{"compound": "HfTi2", "space_group": "C2/m", "system": "(100) surface, 15.9 Å film", "method": "MACE-MPA-0 (machine-learned potential)", "surface energy γ [J/m2]": 1.96}
{"compound": "(110) zinc blende CdTe surface", "space_group": "F-43m", "system": "9.2-Å-thick slab", "method": "PET-OMAD-S+D3(BJ) (machine-learned potential)", "surface energy γ [J/m2]": 0.47}
{"compound": "ZrTiN2", "space_group": "P-6m2", "system": "(11-20) surface, 7.6 Å film", "method": "r2SCAN", "surface energy γ [J/m2]": 2.57}
{"compound": "HfZrTi2N4", "space_group": "I4/mmm", "system": "(100) surface, 4.4 Å film", "method": "SevenNet-l3i5 (machine-learned potential)", "surface energy γ [J/m2]": 1.20}
{"compound": "(010) FeNiB2 surface", "space_group": "Amm2", "system": "5.7-Å-thick slab", "method": "PBEsol", "surface energy γ [J/m2]": 3.29}
{"compound": "(100) LaSi2NbO8 surface", "space_group": "I-4m2", "system": "3.4-Å-thick slab", "method": "MACE-MPA-0 (machine-learned potential)", "surface energy γ [J/m2]": 0.70}
{"compound": "(11-20) Zn4SSeTe2 surface", "space_group": "P3m1", "system": "6.1-Å-thick slab", "method": "SevenNet-l3i5 (machine-learned potential)", "surface energy γ [J/m2]": 0.21}
{"compound": "(100) Zn5S4Te surface", "space_group": "I-4m2", "system": "7.8-Å-thick slab", "method": "r2SCAN", "surface energy γ [J/m2]": 0.43}
{"compound": "(110) B2 TiRu surface", "space_group": "Pm-3m", "system": "8.7-Å-thick slab", "method": "PBE", "surface energy γ [J/m2]": 2.56}
{"compound": "(010) TiSi surface", "space_group": "Cmmm", "system": "4.1-Å-thick slab", "method": "PBE", "remark": "doubtful: it includes the strain energy of another functional's geometry", "surface energy γ [J/m2]": 1.11}
{"compound": "CaBe2As2", "space_group": "P-3m1", "system": "(11-20) surface, 7.6 Å film", "method": "optB86b-vdW", "remark": "doubtful: it includes the strain energy of another functional's geometry", "surface energy γ [J/m2]": 0.87}
{"compound": "(110) WMoSi4 surface", "space_group": "Cmme", "system": "5.9-Å-thick slab", "method": "PET-OMAD-S (machine-learned potential)", "surface energy γ [J/m2]": 2.70}
{"compound": "(001) rutile WO2 surface", "system": "9.3-Å-thick slab", "method": "LDA", "remark": "doubtful: it includes the strain energy of another functional's geometry", "surface energy γ [J/m2]": 2.07}
{"compound": "(100) CaNi2As2 surface", "space_group": "I4/mmm", "system": "6.2-Å-thick slab", "method": "PW91", "remark": "doubtful: it includes the strain energy of another functional's geometry", "surface energy γ [J/m2]": 0.96}
{"compound": "(110) chalcopyrite-type ZnGeP2 surface", "system": "3.9-Å-thick slab", "method": "PBE", "surface energy γ [J/m2]": 0.57}
{"compound": "ZrGeSb", "space_group": "P4/nmm", "system": "(101) surface, 6.9 Å film", "method": "MACE-MPA-0 (machine-learned potential)", "surface energy γ [J/m2]": 1.06}
{"compound": "(110) AuSn4 surface", "space_group": "Ccce", "system": "8.5-Å-thick slab", "method": "PET-MAD-S 1.6 (machine-learned potential)", "surface energy γ [J/m2]": 0.42}
{"compound": "(11-20) Ga2AlNP2 surface", "space_group": "P3m1", "system": "7.3-Å-thick slab", "method": "WC", "remark": "doubtful: it includes the strain energy of another functional's geometry", "surface energy γ [J/m2]": 0.64}
{"compound": "(10-10) ZrN surface", "space_group": "P6_3/mmc", "system": "5.5-Å-thick slab", "method": "PBE+rVV10L", "remark": "doubtful: it includes the strain energy of another functional's geometry", "surface energy γ [J/m2]": 1.75}
{"compound": "(10-10) Mg2ZnO3 surface", "space_group": "P-3m1", "system": "10.3-Å-thick slab", "method": "LDA", "surface energy γ [J/m2]": 2.98}
{"compound": "(10-10) 6H-ZnS surface", "space_group": "P6_3mc", "system": "7.8-Å-thick slab", "method": "CHGNet 0.3.0 (machine-learned potential)", "surface energy γ [J/m2]": 0.64}
{"compound": "HfNbC2", "space_group": "P4/mmm", "system": "(110) surface, 9.1 Å film", "method": "PBE", "surface energy γ [J/m2]": 1.44}
{"compound": "(11-20) InAuSb2 surface", "space_group": "R3m", "system": "9.0-Å-thick slab", "method": "PBE", "surface energy γ [J/m2]": 0.31}
{"compound": "NaTl-type LiCd", "space_group": "Fd-3m", "system": "(111) surface, 11.5 Å film", "method": "PBEsol", "surface energy γ [J/m2]": 1.24}
{"compound": "Hg2SSe", "space_group": "P3m1", "system": "(11-20) surface, 8.5 Å film", "method": "PBEsol", "surface energy γ [J/m2]": 0.18}
{"compound": "(010) AlAsN2O surface", "space_group": "Cc", "system": "8.7-Å-thick slab", "method": "r2SCAN+D3(BJ)-ATM", "remark": "doubtful: it includes the strain energy of another functional's geometry", "surface energy γ [J/m2]": 1.74}
{"compound": "(110) AgCu2Al3 surface", "space_group": "P2/m", "system": "4.8-Å-thick slab", "method": "PBEsol", "surface energy γ [J/m2]": 0.90}
{"compound": "(111) fcc Ir surface", "space_group": "Fm-3m", "system": "8.9-Å-thick slab", "method": "LDA", "remark": "doubtful: it includes the strain energy of another functional's geometry", "surface energy γ [J/m2]": 2.78}
{"compound": "(10-11) SrAg4As2 surface", "space_group": "R-3m", "system": "11.8-Å-thick slab", "method": "PET-MAD-S 1.6 (machine-learned potential)", "surface energy γ [J/m2]": 1.02}
{"compound": "RuNiGe2", "space_group": "P21", "system": "(100) surface, 4.8 Å film", "method": "PBE", "surface energy γ [J/m2]": 1.32}
{"compound": "(11-20) Sc3AlN4 surface", "space_group": "R-3m", "system": "6.3-Å-thick slab", "method": "PW91", "remark": "doubtful: it includes the strain energy of another functional's geometry", "surface energy γ [J/m2]": 2.50}
{"compound": "(001) Ti2Ag surface", "space_group": "I4/mmm", "system": "17.9-Å-thick slab", "method": "r2SCAN+rVV10", "remark": "doubtful: it includes the strain energy of another functional's geometry", "surface energy γ [J/m2]": 3.16}